Simulation summary

a-InGaZnO4 at a low density of 5.24 g/cm³, In atom (bonded to 5 O at 2.09 to 2.17 Å), undefected host, quenched structure no. 6 / HSE06 on r²SCAN geometries (remark: such values missed their lab check, which had only other elements; a learned potential made the glass) / ¹¹⁵In nuclear quadrupole coupling constant (C_Q): -132 MHz